Calculated properties

formula; space group; case; functional; remark; result
PbS4TeZn4; No. 160; on the lattice of CdZn4S4Te; GGA-PBEsol; -; lowest zone-centre optic mode frequency (negative when imaginary) -35.75 cm-1
TaZrMo2P4; Pmm2; -; HSE06; -; lowest zone-centre optic mode frequency (negative when imaginary) 118.8 cm-1
FOY; No. 129; -; MACE-MPA-0 (machine-learned potential); -; lowest zone-centre optic mode frequency (negative when imaginary) 93.64 cm-1
BaO6Ta2; No. 162; -; GGA-PBEsol; -; "lowest zone-centre optic mode frequency (negative when imaginary) 22.85 cm-1; mean high-frequency relative permittivity 4.016; n∞ (orientational average) 2.004; double refraction (ne − no) -0.267"
LaNaO4V; No. 129; -2.25% uniaxial strain along [001], other dimensions held; GGA-PBEsol; "not the ground state; doubtful"; lowest zone-centre optic mode frequency (negative when imaginary) 70.74 cm-1
MgTe; No. 166; +2% uniaxial strain along [11-20]; PET-OMat-S+D3(BJ) (machine-learned potential); -; lowest zone-centre optic mode frequency (negative when imaginary) 60.41 cm-1
ordered Cd0.5Mg0.5S0.25Se0.75; No. 156; -; GGA-PBEsol; -; lowest zone-centre optic mode frequency (negative when imaginary) 30.97 cm-1
OsP4; No. 20; -; r²SCAN; -; "lowest zone-centre optic mode frequency (negative when imaginary) 130.4 cm-1; mean high-frequency relative permittivity 15.78; n∞ (orientational average) 3.973"
Be2CuAlTe4; I-42m; at 1.5 GPa; HSE06; -; lowest zone-centre optic mode frequency (negative when imaginary) 77.38 cm-1
Ne; Pm-3n; -; rVV10; doubtful: the pseudopotential, basis or grid may have caused an error; lowest zone-centre optic mode frequency (negative when imaginary) -85.05 cm-1
RhSc2Zn3; No. 166; -; GGA-PBEsol; -; "lowest zone-centre optic mode frequency (negative when imaginary) 50.43 cm-1; phonon contribution to the basal-plane electrical resistivity at 300 K 44.71 micro-ohm cm; phonon-limited electrical resistivity ρc at 300 K 57.51 micro-ohm cm; λ 0.724; conduction-electron mean free path at 300 K 2.410 nm"
HfInPt2; No. 123; -; GGA-PBEsol; -; lowest zone-centre optic mode frequency (negative when imaginary) 60.05 cm-1
ordered Ba2Si0.5Ge0.5O4; No. 31; at 8 GPa; r²SCAN; -; lowest zone-centre optic mode frequency (negative when imaginary) 63.37 cm-1
Hf2NbSe6; No. 148; -; r2SCAN+D3(BJ); -; lowest zone-centre optic mode frequency (negative when imaginary) 67.70 cm-1
N; P63/mmc; +3% uniaxial strain along [11-20]; LDA; -; lowest zone-centre optic mode frequency (negative when imaginary) -61.82 cm-1
Se2TeY2; No. 71; -; GAM; -; lowest zone-centre optic mode frequency (negative when imaginary) 41.02 cm-1